TASK predicts that C on Si's site with added H near the interface of nitrided SiO2 on 4H-SiC(11-20) (Δz = 0.9 Å into 4H-SiC from interface 1) (remark: one site in one model; shallow levels aren't counted; the passivant doesn't stay bonded at the defect) has an equilibrium defect charge at E_F − E_V = 0, referenced to the 4H-SiC valence band of 1 e and a lowest-formation-energy charge state at the 4H-SiC conduction band minimum of -1 e.
TASK predicts that a Si dangling bond (backed by three C) with added SH near the interface of Al2O3 on 4H-SiC(0001) (0.9 Å deep in 4H-SiC, interface 1, Si-face (0001) 4H-SiC/Al2O3) (remark: one site in one model; shallow levels aren't counted; a lower structure may be missing; the passivant also bonds to other atoms; the passivant doesn't stay bonded at the defect; the defect moves or rebonds away from this site; a nearby site is lower; a lower state of another sort isn't counted; its depth differs with its charge) has an equilibrium defect charge at E_F − E_V = 0, referenced to the 4H-SiC valence band of 2 e and a lowest-formation-energy charge state at the 4H-SiC conduction band minimum of 0.00 e.